Q: What does PBEsol on HSE06 geometries give for the V(Si)-As(Si) complex in diamond cubic Si (space group Fd-3m) (0 charge state, S = 1/2, symmetry close to Cs)?
A: The total spin population on the As atoms is 0.01 electrons and the total spin population on the Si atoms is 0.99 electrons.

Task: estimate the HSE06 result for the V(Ga)-N(As) complex in ZB GaAs (q = -1, S = 1, approx. Cs point group).
Answer: total spin population on the As atoms 1.70 electrons, total spin population on the Ga atoms 0.29 electrons and total spin population on the N atoms 0.01 electrons